crystal	space group	case	method	remark	result
trigonal AuGaSe2	P3m1	-	PBEsol	-	density of states within about 0.2 eV of the Fermi energy 0.300 states/eV per atom; mean Fermi speed 3.285 10⁵ m/s
FeB-type YNi	Pnma	-1.6% biaxial strain parallel to (001)	PBE	-	density of states within about 0.2 eV of the Fermi energy 0.746 states/eV per atom
trigonal TaSnSe4	P-3m1	+1.5% biaxial strain parallel to (0001)	PBE+D3(BJ)	-	density of states within about 0.2 eV of the Fermi energy 0.368 states/eV per atom; E_strain 4.829 meV per atom; mean in-plane normal stress in the tension-positive convention 2.124 GPa
TiGe	P63/mmc	on the lattice of SnGe	PBEsol	doubtful	density of states within about 0.2 eV of the Fermi energy 0.606 states/eV per atom; mean Fermi speed 2.423 10⁵ m/s
CoS	P4/nmm	on the lattice of FeS	r²SCAN+rVV10	-	density of states within about 0.2 eV of the Fermi energy 0.648 states/eV per atom; mean Fermi speed 3.748 10⁵ m/s; spin polarisation of the electronic states near the Fermi level 44.55 %; largest single-site spin moment (m_max) 0.487 μB
orthorhombic NbMoRuCo	Pmmm	+2.4% (001) biaxial strain, out-of-plane dimension fixed	PBEsol	-	density of states within about 0.2 eV of the Fermi energy 1.202 states/eV per atom; mean Fermi speed 4.035 10⁵ m/s; mean in-plane normal stress in the tension-positive convention 12.14 GPa
cubic PtNi3	Pm-3m	same cell size and shape as MnNi3	PBE	-	density of states within about 0.2 eV of the Fermi energy 1.555 states/eV per atom; spin polarisation of the electronic states near the Fermi level -53.22 %; largest single-site spin moment (m_max) 0.576 μB
orthorhombic MgVPBr	Pmm2	-	PBE	-	density of states within about 0.2 eV of the Fermi energy 0.616 states/eV per atom; mean Fermi speed 2.297 10⁵ m/s; spin polarisation of the electronic states near the Fermi level 96.01 %; largest single-site spin moment (m_max) 3.209 μB